DFT results

crystal, symmetry, system, functional, result
L12 Al₃Sc, -, -, LDA, density of states within about 0.4 eV of the Fermi energy 0.303 states/eV per atom
CIn₂La₆O, "P4/mmm, no. 123", "Ba at the La position (BaLa) (next to 2 C), Ba doping level: 3.33%", r2SCAN, density of states within about 0.4 eV of the Fermi energy 0.567 states/eV per atom
MoN₄Nb₂Ti, "P3̄m1, no. 164", -, PBE, density of states within about 0.4 eV of the Fermi energy 0.383 states/eV per atom
RuCo, P3m1, "Fe substituting for Co (site 1 of 4), 25% Fe", r2SCAN, density of states within about 0.4 eV of the Fermi energy 1.073 states/eV per atom; degree of spin polarisation around EF -15.29 %; cell spin magnetic moment 7.301 μB; largest single-site spin moment (m_max) 2.801 μB
CGe₃Si₄, "P4̄3m, no. 215", -, PBEsol, density of states within about 0.4 eV of the Fermi energy 0.092 states/eV per atom
CoNiPt₂Si₄, "Pm, no. 6", "Ag at the Pt position (AgPt) (next to 2 Co, 2 Pt and 6 Si), 25% Ag-doped, at a (001) biaxial strain of +0.5% (ordered structure's axes)", rev-vdW-DF2, density of states within about 0.4 eV of the Fermi energy 0.305 states/eV per atom
InLa₂Sr, "Fm3̄m, no. 225", -, RPBE, density of states within about 0.4 eV of the Fermi energy 1.146 states/eV per atom; single-crystal elastic constant C11 29.77 GPa; single-crystal elastic constant C12 30.11 GPa; single-crystal elastic constant C44 24.05 GPa; maximum zone-centre vibrational frequency of the computational cell 112.0 cm⁻¹
IrNi₃Si₄, "Pm, no. 6", -, PBE, density of states within about 0.4 eV of the Fermi energy 0.296 states/eV per atom
ThB6, Pm-3m, "neutral B vacancy, 28-atom cell", PBEsol, density of states within about 0.4 eV of the Fermi energy 0.185 states/eV per atom
MoN, "P6₃/mmc, no. 194", -, r2SCAN, density of states within about 0.4 eV of the Fermi energy 0.384 states/eV per atom
Hf₃N₅Zr₂, "R3̄m, no. 166", "O at the N position (ON) (site 1 of 3), O doping level: 20%", PBE, density of states within about 0.4 eV of the Fermi energy 0.343 states/eV per atom
MoSi₆W₂, "Fmmm, no. 69", "Nb at the W position (NbW), 1/6 substitution", optB88-vdW, density of states within about 0.4 eV of the Fermi energy 0.179 states/eV per atom
MoSi₄Ti₂W, "Pmm2, no. 25", "Sb at the Si position (SbSi) (next to 2 Mo, 6 Si, 3 Ti and 1 W), Sb doping level: 6.25%", PBE, density of states within about 0.4 eV of the Fermi energy 0.497 states/eV per atom
LaMg₄Si₃, "P4/mmm, no. 123", "Bi at the Si position (BiSi) (8-fold site), 1/12 substitution", PBE+D3(BJ), density of states within about 0.4 eV of the Fermi energy 0.299 states/eV per atom
HfNb₂O₈V, "P2/m, no. 10", -, r2SCAN, density of states within about 0.4 eV of the Fermi energy 0.256 states/eV per atom; degree of spin polarisation around EF 80.31 %; largest single-site spin moment (m_max) 2.023 μB
Pt₃SSe₇Ta, "P3m1, no. 156", "neutral Pt vacancy (VPt) (site 2 of 3), 36-atom simulation cell", PBE+D3(BJ), density of states within about 0.4 eV of the Fermi energy 0.490 states/eV per atom
α′-Ag₃In, -, -, r2SCAN, density of states within about 0.4 eV of the Fermi energy 0.297 states/eV per atom
Al₂C₃Zr₅, "C2/m, no. 12", -, r2SCAN, density of states within about 0.4 eV of the Fermi energy 0.298 states/eV per atom
VMoCoNi3, C2, -, PBE, "density of states within about 0.4 eV of the Fermi energy 0.991 states/eV per atom; energy of mixing ΔE_mix (reference states: VMoNi₄ and VMoCo₄, both in space group C2/m) 6.153 meV/atom"
Ti2GeSi3, C2, "neutral Si vacancy (next to 5 Si and 5 Ti), 36-atom cell", PBE, density of states within about 0.4 eV of the Fermi energy 0.463 states/eV per atom
TaNb2C3, I4/mmm, -, r2SCAN, density of states within about 0.4 eV of the Fermi energy 0.307 states/eV per atom
Ge₂SiSn, "R3m, no. 160", "In at the Sn position (InSn), 1/7 substitution", PBE, density of states within about 0.4 eV of the Fermi energy 0.125 states/eV per atom
Co₂FeO₄, "Fd3̄m, no. 227", -, rSCAN, density of states within about 0.4 eV of the Fermi energy 1.110 states/eV per atom; degree of spin polarisation around EF -9.29 %; largest single-site spin moment (m_max) 3.890 μB
PdZn, R-3m, "neutral Zn vacancy, 32-atom cell", PBE, density of states within about 0.4 eV of the Fermi energy 0.372 states/eV per atom